Task: estimate the LAK result for Zr3Al in Pm-3m.
Answer: E$_{form}$ -0.28 eV atom⁻¹

Q: What does GGA-PBE give for cubic spinel In$_{2}$CdO$_{4}$?
A: The E$_{form}$ is -1.44 eV atom⁻¹.